[HSE06 ΔSCF] SiO2 on Si(001) (model 3), Si atom (bonded to 1 H at 1.48 Å and 3 Si at 2.32 to 2.33 Å; bonded to the added H; 2.0 Å into the Si from the interface) at a Si vacancy with added 2 H (charge 0; 3.4 Å into the Si from the interface) in a stack (remark: atoms' shifts narrowly missed their lab check; one small model of the interface; the frozen core made Si's shifts 12% too large in test molecules): Si 2p core-level shift relative to the same atom in the defect-free structure = 0.00 eV
[HSE06 ΔSCF] SiO2 on the polar faces of 4H-SiC, Si atom (bonded to 3 C at 1.75 to 1.80 Å; 3.6 Å from the defect's centre; 1.2 Å into the 4H-SiC from the interface at the Si face (0001) of 4H-SiC) at a C dangling bond (backed by three Si, a C adatom over a second-layer C) with N in place of the C (charge 0; 0.3 Å into the amorphous SiO2 from the interface at the Si face (0001) of 4H-SiC) in a stack (remark: atoms' shifts narrowly missed their lab check; one small model of the interface; atoms move off their sites; the frozen core made Si's shifts 12% too large in test molecules): Si 2p core-level shift relative to the same atom in the defect-free structure = 0.62 eV